{"formula": "Rh3Zn2Bi", "sg": "P-3m1", "xc": "WC", "DOS near EF (about ±0.2 eV) [states/eV per atom]": 0.508}
{"formula": "UCr4C4", "sg": "I4/m", "xc": "PBEsol", "DOS near EF (about ±0.2 eV) [states/eV per atom]": 0.981, "arithmetic mean of the Voigt and Reuss shear moduli [GPa]": 133.6, "Hill-averaged Young's modulus [GPa]": 340.0, "stiffness matrix element C11 [GPa]": 444.2, "stiffness matrix element C12 [GPa]": 170.8, "stiffness matrix element C13 [GPa]": 158.5}
{"formula": "PdCo2PtSn2", "sg": "P3m1", "case": "on the lattice of PdCo2PtGe2", "xc": "PBEsol+SOC", "DOS near EF (about ±0.2 eV) [states/eV per atom]": 0.653}
{"formula": "NaHg", "sg": "Cmcm", "xc": "WC", "DOS near EF (about ±0.2 eV) [states/eV per atom]": 0.365}
{"formula": "ScTiFe2C", "sg": "P4/mmm", "case": "keeping the ScMnFe2C lattice", "xc": "HSE06", "DOS near EF (about ±0.2 eV) [states/eV per atom]": 0.385, "DOS spin polarization near EF [%]": -7.82, "maximum atom-resolved spin moment [μB]": 2.625}
{"formula": "SrAu2Ga2", "sg": "P4/nmm", "xc": "revTPSS", "DOS near EF (about ±0.2 eV) [states/eV per atom]": 0.431}
{"formula": "Cu2SnP2", "sg": "P-3m1", "xc": "LDA", "DOS near EF (about ±0.2 eV) [states/eV per atom]": 0.448}
{"formula": "Co3CuAl3", "sg": "R3m", "xc": "HSEsol", "DOS near EF (about ±0.2 eV) [states/eV per atom]": 0.341, "DOS spin polarization near EF [%]": -33.86, "maximum atom-resolved spin moment [μB]": 2.099}
{"formula": "Au5AgSb", "sg": "P4/mmm", "case": "-4.5% isotropic strain within the (100) plane", "xc": "PBEsol", "DOS near EF (about ±0.2 eV) [states/eV per atom]": 0.361, "strain-induced change in total energy [meV per atom]": 22.71, "mean in-plane normal stress in the tension-positive convention [GPa]": -4.997}
{"formula": "WPd4", "sg": "R-3m", "xc": "PBEsol", "DOS near EF (about ±0.2 eV) [states/eV per atom]": 1.128, "arithmetic mean of the Voigt and Reuss shear moduli [GPa]": 50.59, "Hill-averaged Young's modulus [GPa]": 141.2, "stiffness matrix element C11 [GPa]": 310.7, "stiffness matrix element C12 [GPa]": 242.5, "stiffness matrix element C13 [GPa]": 130.2}
{"formula": "Sn2VSe5S", "sg": "Cm", "xc": "MS-PBEl", "DOS near EF (about ±0.2 eV) [states/eV per atom]": 0.152, "DOS spin polarization near EF [%]": 72.18, "maximum atom-resolved spin moment [μB]": 1.316}
{"formula": "Sc2Ti2CdSb", "sg": "I4mm", "xc": "r²SCAN+SOC", "DOS near EF (about ±0.2 eV) [states/eV per atom]": 0.841, "maximum atom-resolved spin moment [μB]": 1.066, "largest single-atom μ_orb (magnitude) [μB]": 0.013}
{"formula": "TiCo3Al5", "sg": "Imm2", "xc": "PBEsol", "DOS near EF (about ±0.2 eV) [states/eV per atom]": 0.619}
{"formula": "Mo2Cu3Ni3", "sg": "P-6m2", "case": "applied [0001]–[11-20] shear of +3.6%", "xc": "r2SCAN", "DOS near EF (about ±0.2 eV) [states/eV per atom]": 1.245, "strain-induced change in total energy [meV per atom]": 3.530, "shear stress [GPa]": 2.553}
{"formula": "Ba4AsS3", "sg": "Pm-3m", "case": "+2.4% isotropic strain within the (111) plane", "xc": "r2SCAN", "DOS near EF (about ±0.2 eV) [states/eV per atom]": 0.565, "strain-induced change in total energy [meV per atom]": 7.264, "mean in-plane normal stress in the tension-positive convention [GPa]": 1.443}
{"formula": "Mg2RhAl3", "sg": "R-3m", "case": "under 10 GPa", "xc": "HSEsol", "DOS near EF (about ±0.2 eV) [states/eV per atom]": 0.253}